Calculated properties

Calculations on an O atom (bonded to 2 In and 1 Zn; 3.50 Å from the defect) at an O vacancy (charge +2; the missing O was bonded to 1 In, 1 Ga and 1 Zn; nearest metals Zn at 1.7 Å, In at 2.3 Å, Ga at 2.3 Å, Ga at 3.3 Å and Zn at 3.5 Å) in amorphous InGaZnO4 of low density (4.75 g/cm³) with LAK on r2SCAN geometries (remark: such values missed their lab check; a learned potential made the glass) yield a ¹⁷O C_Q of -4.98 MHz.